DFT results

chalcopyrite BeGeAs2; r2SCAN meta-GGA; electronic part of the relative permittivity at the r²SCAN level: 11.09
SrY2Se4 in Pnma; r2SCAN meta-GGA; electronic part of the relative permittivity at the r²SCAN level: 6.21
Bi4O7 in P-1; r2SCAN meta-GGA; electronic part of the relative permittivity at the r²SCAN level: 6.09
HgBeS2 in I-42d; r2SCAN meta-GGA; electronic part of the relative permittivity at the r²SCAN level: 6.67
Ag2ZnSiS4 in Pc; r2SCAN meta-GGA; electronic part of the relative permittivity at the r²SCAN level: 5.80
Ra2HoTaO6 in Fm-3m; r2SCAN meta-GGA; electronic part of the relative permittivity at the r²SCAN level: 4.32
Na3Ag3W2O6F6 in R-3; r2SCAN meta-GGA; electronic part of the relative permittivity at the r²SCAN level: 3.39
Sr6GaN5 in P63/mcm; r2SCAN meta-GGA; electronic part of the relative permittivity at the r²SCAN level: 5.35
Ga2Sn2O7 in P21/c; r2SCAN meta-GGA; electronic part of the relative permittivity at the r²SCAN level: 3.67
CdZn3Se4 in I-42m; r2SCAN meta-GGA; electronic part of the relative permittivity at the r²SCAN level: 6.45
CuAu-I GaAlAs2; r2SCAN meta-GGA; electronic part of the relative permittivity at the r²SCAN level: 9.66
Bi2WO4(TeO3)2 in C2/c; r2SCAN meta-GGA; electronic part of the relative permittivity at the r²SCAN level: 5.33
Bi2Ga4S9 in P21/m; r2SCAN meta-GGA; electronic part of the relative permittivity at the r²SCAN level: 8.66
Sr3ZnNb2O9 (strontium zinc niobate) in P-3m1; r2SCAN meta-GGA; electronic part of the relative permittivity at the r²SCAN level: 4.47
Zn2SiS4 in I-4; r2SCAN meta-GGA; electronic part of the relative permittivity at the r²SCAN level: 5.41
Y2Si3O3N4 in P-421m; r2SCAN meta-GGA; electronic part of the relative permittivity at the r²SCAN level: 4.18